DFT results

orthorhombic Ca2AgSi3 (001) surface (space group Fmmm), outermost layer 2 Ca, subsurface AgSi and, on the other side, outermost layer AgSi, subsurface 2 Si; DFT-r2SCAN; mean surface energy γ 1.26 J m⁻²; mean direction-averaged surface stress (tensile positive) 0.6 N/m